DFT results

short-circuited Mo(110)/Hf0.5Zr0.5O2(001)/Mo(110) capacitor with a polar Pca2_1 film, 8 cation planes thick, ordered alloy, bcc Mo strained to fit the film, abrupt single-domain model, polarization counted from cubic fluorite, with Ta in place of all the outermost cations and 1/2 O added for each outermost cation at its top interface / PBEsol with a finer k-mesh on r²SCAN+rVV10 geometries (remark: not checked against measurements) / net energy change on reversing the polarization from down to up: -0.46 J/m^2
(0001)-oriented wurtzite Al0.67Sc0.33N between shorted (111)-oriented aluminum electrodes, 8 cation planes thick, ordered alloy with zigzag chains of the rarer cation, fcc Al strained to fit the film, abrupt single-domain model, with 1/3 N removed and 1/3 O added for each outermost cation at its top interface / PBEsol on r²SCAN+rVV10 geometries (remark: not checked against measurements; an electrode reconstructed) / net energy change on reversing the polarization from down to up: 0.26 J/m^2